Computed values

HSE06 on r²SCAN geometries predicts that an O atom (bonded to 3 In and 1 Ga; 3.10 Å from the defect) at an O vacancy holding one H (charge +1; as H on metal; the missing O was bonded to 1 In, 1 Ga and 1 Zn; nearest metals Zn at 1.9 Å, In at 2.2 Å, Zn at 2.7 Å, Ga at 2.9 Å and In at 3.2 Å) in amorphous InGaZnO4 with a low mass density of 5.24 g cm⁻³ (remark: such values missed their lab check; a learned potential made the glass) has a quadrupole coupling C_Q of ¹⁷O of -3.58 MHz.